Computed values

formula	symmetry	case	method	remark	result
KNaBa2Br6	R3	-1.5% biaxial strain in the (0001) plane	r²SCAN	-	static dielectric constant κ 6
Ni3InSn2	P6/mmm	-	r²SCAN	-	lattice parameter a 5.277 Å; unit-cell parameter c 4.230 Å; ρ_calc 8.601 g cm⁻³; mean distance to the closest neighbouring atom 2.612 Å; minimum first-shell coordination distance d_min of Sn 2.606 Å; maximum first-shell Sn–neighbour separation r_max 2.606 Å
ZnHgO2	C2/c	-	GGA-PBEsol	doubtful	static dielectric constant κ 15
LuScAs2O8	I-4m2	-	r²SCAN	without LO-TO splitting	ω_max(Γ) 915 cm⁻¹
Ga4AlAs3N2	C2	at 8 GPa	HISS	-	atomic volume 16 Å³/atom
kesterite Cu2CdGeS4	-	-	PET-OMat-S (machine-learned potential)	-	polycrystalline shear modulus in the Voigt-Reuss-Hill approximation 27.44 GPa; Young's modulus E in the Hill approximation 72.49 GPa; elastic stiffness coefficient c11 89.51 GPa; elastic stiffness coefficient c12 54.54 GPa; elastic stiffness coefficient c13 57.07 GPa; elastic stiffness coefficient c33 91.08 GPa
Zr2CO	R-3m	+1% uniaxial strain along [0001]	r²SCAN	-	phonon-limited basal-plane resistivity at 300 K 13.19 uOhm cm; 300 K lattice-scattering resistivity along c 45.33 uOhm cm; λep 0.476; electron mean free path at 300 K 7.481 nm
W3NbRh2	Fmm2	-	PET-MAD-S 1.6 (machine-learned potential)	-	lowest zone-centre optic mode frequency (negative when imaginary) 84.47 cm⁻¹
Cs3RbTe2	P-4m2	+1.5% biaxial strain in the (001) plane	PET-OMat-S (machine-learned potential)	-	strain energy 1.570 meV atom⁻¹; half-trace of the in-plane stress tensor (compression negative) 0.278 GPa
BaSnWO6	P312	-	MS1	doubtful	direction-averaged hole mass mh (harmonic mean) 2.130 mₑ
PtSSe	C2/m	+2.4% biaxial strain in the (100) plane, other dimensions held	rVV10	without LO-TO splitting	ω_max(Γ) 297 cm⁻¹
Pt8Pd	I4/mmm	-	PET-OMat-S (machine-learned potential)	without LO-TO splitting	ω_max(Γ) 176 cm⁻¹
Sc3SeP2	Immm	-	MACE-MPA-0 (machine-learned potential)	without LO-TO splitting	ω_max(Γ) 312 cm⁻¹
ZrAgSi	P-6m2	-	GGA-PBEsol	-	atomic volume 17 Å³/atom
Hg5S2Se3	I-4m2	-	r²SCAN	-	ρ_calc 7.703 g cm⁻³; mean distance to the closest neighbouring atom 2.617 Å; lattice parameter a 4.305 Å; unit-cell parameter c 30.33 Å; avg. NN distance at the Hg site (4 neighbors) 2.634 Å
NbPtS2Se2	P-3m1	-	rVV10	without LO-TO splitting	ω_max(Γ) 339 cm⁻¹